According to LAK on r2SCAN geometries, a Zn atom (neighbours O at 1.92, 1.96, 2.00 and 2.33 Å; nearest metal Zn at 2.93 Å; 1.73 Å from the defect) at an O vacancy (charge +1; the missing O was bonded to 1 In and 2 Zn; nearest metals Zn at 1.7 Å, In at 1.9 Å, Zn at 2.3 Å, In at 3.3 Å and Zn at 3.3 Å) in InGaZnO4 quenched into the amorphous state at 270 K ps⁻¹ (remark: a learned potential made the glass; it may ionize in a larger cell; this form is never the stable one in HSE06) has a net s spin on the atom (in its PAW sphere) of 0.010 electrons, a net p spin on the atom (in its PAW sphere) of 0.014 electrons and a net d spin on the atom (in its PAW sphere) of 0.014 electrons.